With PBEsol (partly with r²SCAN force constants) + T-matrix and Boltzmann transport, we obtain for nitrogen incorporated on the oxygen sublattice in wurtzite zinc oxide (q = +1, S = 2/2, n_def = 1×10²⁰ cm⁻³, without phonon–carrier scattering, orientational average) (remark: the same calculation in r2SCAN missed its lab check on dopants that give free carriers; the defect's scattering is probably a little low; leaves out scattering by the defect's spin or reorientation; from a small supercell, whose images affect the defect strongly; sensitive to a small gap between the defect's levels) a κ_lat(200 K) of 51.8 W m⁻¹ K⁻¹, a κ_lat(400 K) of 25.6 W m⁻¹ K⁻¹ and a κ_lat(600 K) of 16.3 W m⁻¹ K⁻¹.

With harmonic transition-state theory on r²SCAN+rVV10//rev-vdW-DF2, we obtain for the reaction CH3NH2* → CH3* + NH2* on Al-terminated NiAl(100) (remark: the same calculation in rev-vdW-DF2 missed its lab check on barriers) a lg(k_fwd/s⁻¹) at 200 °C of -6.1, a lg(k_fwd/s⁻¹) at 300 °C of -2.7, a lg(k_fwd/s⁻¹) at 400 °C of -0.3, a log10 of the reverse rate constant in s⁻¹ at 300 °C, per site at unit coverages of -19.2 and a common logarithm of the reaction probability per molecule striking the surface from the gas at 300 °C of -6.0.